Simulation summary

We ran r2SCAN ΔSCF on r2SCAN+rVV10 geometries on a Cl atom (bonded to 3 Ta of the surface; one of 2 alike) of the adsorbed product of the step WCl4* → WCl3* + Cl* (earlier: WCl5 dissociates at its bond to Cl) on clean Ta(110) surface (coverage = 0.81/nm2) (remark: its lab check passed, but had no case like this; the product may have lower forms) and found that its Cl 2p3/2 binding energy (referenced to the Fermi level, calibrated to one measured line) is 199.70 eV.

We ran RPBE ΔSCF on r2SCAN+rVV10 geometries on a Cl atom (bonded to Si, and to Ir of the surface) of intact adsorbed SiMe2Cl2 on clean Ir(111) surface (coverage = 0.98/nm2) (remark: its lab check passed, but had no case like this; at best metastable, as a reacted form is lower) and found that its Cl 2p3/2 binding energy (referenced to the Fermi level, calibrated to one measured line) is 199.33 eV.

We ran HSE06 ΔSCF on r2SCAN+rVV10 geometries on a Cl atom (in Cl3Ti; bonded to Ti; Cl-Ti 2.27 Å) of the adsorbed product of the step TiCl4 → TiCl3* + Cl* on bare MgO(100) (coverage 0.71 per nm²) (remark: its lab check passed, but had no case like this; the product may have lower forms) and found that its E_B(Cl 2p3/2) (adsorbate-free surface E_vac = 0, calibrated to one experimental line) is 202.73 eV.

We ran r2SCAN ΔSCF on r2SCAN+rVV10 geometries on a Cl atom (in Cl2HSi; bonded to Si; one of 2 alike) of reacted SiHCl3 (split into Cl2HSi (on As) and Cl (on Ga)) on clean GaAs(110) (coverage = 0.74/nm2) (remark: its lab check passed, but had no case like this; other products may be lower) and found that its E_B(Cl 2p3/2) (adsorbate-free surface E_vac = 0, calibrated to one experimental line) is 204.90 eV.

We ran r2SCAN ΔSCF on r2SCAN+rVV10 geometries on a Cl atom (bonded to Al) of intact adsorbed AlCl3 on AlN(10-10), with one NH2 on each top Al and one H on each top N (coverage 1.08 per nm²) (remark: its lab check passed, but had no case like this) and found that its E_B(Cl 2p3/2) (adsorbate-free surface E_vac = 0, calibrated to one experimental line) is 202.19 eV.

When a Cl atom (bonded to Cu of the surface) of reacted SiMe3Cl (split into C3H9Si (on Cu and O) and Cl (on Cu)) on clean Cu2O(111) (coverage = 0.81/nm2) is calculated with r2SCAN ΔSCF on r2SCAN+rVV10 geometries (remark: its lab check passed, but had no case like this; another termination may be more stable; the surface is metastable, as it has a lower form; includes a rearrangement of the slab; other products may be lower), the E_B(Cl 2p3/2) (adsorbate-free surface E_vac = 0, calibrated to one experimental line) is 203.12 eV.

We ran r2SCAN ΔSCF on r2SCAN+rVV10 geometries on a Cl atom (bonded to W, and to Al of the surface; one of 4 alike) of intact adsorbed WCl5 on clean Al(111) surface (coverage = 0.91/nm2) (remark: its lab check passed, but had no case like this; may be in another magnetic state) and found that its Cl 2p3/2 binding energy (referenced to the Fermi level, calibrated to one measured line) is 198.29 eV.

We ran HSE06 ΔSCF on r2SCAN+rVV10 geometries on a Cl atom (in Cl5Ga2; bonded to Ga; accepting an H bond from O; Cl-Ga 2.20 Å; one of 2 alike) of the adsorbed product of the step O-H* + Ga2Cl6 → O-Ga2Cl5* + HCl on hydroxylated α-Al2O3(0001) surface with 15.3 bridging OH groups per nm² (coverage = 0.73/nm2) (remark: its lab check passed, but had no case like this; the product may have lower forms) and found that its E_B(Cl 2p3/2) (adsorbate-free surface E_vac = 0, calibrated to one experimental line) is 202.31 eV.

We ran r2SCAN ΔSCF on r2SCAN+rVV10 geometries on a Cl atom (in Cl3Si; bonded to Si, and to Hf of the surface) of the adsorbed product of the step SiCl4 → SiCl3* + Cl* on pristine monoclinic HfO2(-111) (coverage = 0.76/nm2) (remark: its lab check passed, but had no case like this; the product may have lower forms) and found that its E_B(Cl 2p3/2) (adsorbate-free surface E_vac = 0, calibrated to one experimental line) is 205.63 eV.

We ran PBEsol ΔSCF on r2SCAN+rVV10 geometries on a Cl atom (in C3H9ClSbSeSi; bonded to Sb) of the adsorbed product of the step O-SbCl2* + Se(SiMe3)2 → O-SbCl(Se(SiMe3))* + SiMe3Cl (earlier: SbCl3 binds at O-H and loses Cl as HCl) on α-cristobalite SiO2(101) surface with 4.9 single silanol groups per nm² (coverage = 0.61/nm2) (remark: its lab check passed, but had no case like this; the product may have lower forms; less sure, as electrons probably drifted into a level that the hole pulls down) and found that its E_B(Cl 2p3/2) (adsorbate-free surface E_vac = 0, calibrated to one experimental line) is 204.48 eV.

When a Cl atom (in ClMoO2; bonded to Mo) of reacted MoO2Cl2 (split into ClMoO2 (on W) and Cl (on W)) on 0.5 ML O(3-fold hollow)/W(110)-(2×1) (coverage = 0.88/nm2) is calculated with RPBE ΔSCF on r2SCAN+rVV10 geometries (remark: its lab check passed, but had no case like this; other products may be lower), the Cl 2p3/2 binding energy (referenced to the Fermi level, calibrated to one measured line) is 198.45 eV.

When a Cl atom (in CH3Cl2Si; bonded to Si, and to Ti of the surface; one of 2 alike) of reacted SiMeCl3 (split into CH3Cl2Si (on Si and Ti) and Cl (on Ti)) on clean (001)-oriented C54 TiSi2 surface (coverage = 0.64/nm2) is calculated with RPBE ΔSCF on r2SCAN+rVV10 geometries (remark: its lab check passed, but had no case like this; the thin slab distorts; the surface is metastable, as it has a lower form; other products may be lower), the Cl 2p3/2 binding energy (referenced to the Fermi level, calibrated to one measured line) is 200.10 eV.

We ran PBEsol ΔSCF on r2SCAN+rVV10 geometries on a Cl atom (bonded to Si, and to Si of the surface) of intact adsorbed SiCl4 on bare β-Si3N4(10-10) (coverage 0.76 per nm²) (remark: its lab check passed, but had no case like this; at best metastable, as a reacted form is lower) and found that its E_B(Cl 2p3/2) (adsorbate-free surface E_vac = 0, calibrated to one experimental line) is 207.20 eV.

We ran HSE06 ΔSCF on r2SCAN+rVV10 geometries on a Cl atom (bonded to Ti of the surface) of the adsorbed product of the step TiCl4 → TiCl3* + Cl* on bare rutile TiO2(110) (coverage 0.87 per nm²) (remark: its lab check passed, but had no case like this; the product may have lower forms) and found that its E_B(Cl 2p3/2) (adsorbate-free surface E_vac = 0, calibrated to one experimental line) is 204.02 eV.

We ran PBEsol ΔSCF on r2SCAN+rVV10 geometries on a Cl atom (bonded to Ga of the surface; accepting 3 H bonds from O) of reacted SiMe3Cl (split into C3H9Si (on O) and Cl (on Ga)) on hydroxylated (010) surface of β-Ga2O3 with OH densities of 5.8 nm⁻² (terminal) and 5.8 nm⁻² (bridging) (coverage = 0.73/nm2) (remark: its lab check passed, but had no case like this; other products may be lower) and found that its E_B(Cl 2p3/2) (adsorbate-free surface E_vac = 0, calibrated to one experimental line) is 203.43 eV.

When a Cl atom (bonded to Al, and to Si of the surface; one of 2 alike) of intact adsorbed AlMeCl2 on pristine CoSi2(111) terminated by a complete Si–Co–Si triple layer (coverage = 0.91/nm2) is calculated with r2SCAN ΔSCF on r2SCAN+rVV10 geometries (remark: its lab check passed, but had no case like this; at best metastable, as a reacted form is lower), the Cl 2p3/2 binding energy (referenced to the Fermi level, calibrated to one measured line) is 199.02 eV.